DFT results

Compound & Space group & Theory & ρ$_{calc}$ [g/cm3] & Electronic DOS g(E$_{F}$) [per eV per atom] \\
\hline
Bi1 Zr2 & No. 139 & PBEsol & 9.38 & 0.85 \\